Computed values

| Compound | Symmetry | Case | Theory | Remark | Result |
|---|---|---|---|---|---|
| tetragonal TaNi₃ | - | +2.4% biaxial strain parallel to (100), zero out-of-plane strain | r2SCAN | - | electronic density of states near the Fermi level (within about 0.2 eV) 0.385 states/eV per atom; ⟨vF⟩ 4.343 10⁵ m/s; energy difference ΔE with respect to the unstrained lattice 21.32 meV/atom; average in-plane stress (tensile positive) 11.15 GPa |
| orthorhombic Nb₅Mo | Cmmm, #65 | - | LDA | - | electronic density of states near the Fermi level (within about 0.2 eV) 1.205 states/eV per atom |
| trigonal MoGeAs | P3₂12, #153 | - | r2SCAN+rVV10 | - | electronic density of states near the Fermi level (within about 0.2 eV) 0.656 states/eV per atom |
| tetragonal SrMgAu₅ | I-4m2, #119 | - | PBEsol | - | electronic density of states near the Fermi level (within about 0.2 eV) 0.384 states/eV per atom; VRH shear modulus G 27.00 GPa; VRH Young's modulus 74.41 GPa; elastic tensor component C11 137.0 GPa; elastic tensor component C12 97.22 GPa; elastic tensor component C13 66.56 GPa |
| orthorhombic Ga₃AlPBi₃ | Pmm2, #25 | with the lattice vectors of Ga₃AlPSb₃ | HSE06 | - | electronic density of states near the Fermi level (within about 0.2 eV) 0.012 states/eV per atom |
| TaAu | P4/nmm | - | HSE06 | doubtful | electronic density of states near the Fermi level (within about 0.2 eV) 0.582 states/eV per atom |
| rhombohedral SrHg₂As₂ | R-3m, #166 | with the lattice vectors of SrSn₂As₂ | optB88-vdW | - | electronic density of states near the Fermi level (within about 0.2 eV) 0.178 states/eV per atom |
| Mg4RhPd2Au | R-3m | +2% uniaxial strain along [0001] | r2SCAN | - | electronic density of states near the Fermi level (within about 0.2 eV) 0.401 states/eV per atom; energy difference ΔE with respect to the unstrained lattice 2.953 meV/atom; uniaxial normal stress (compression negative) 2.957 GPa |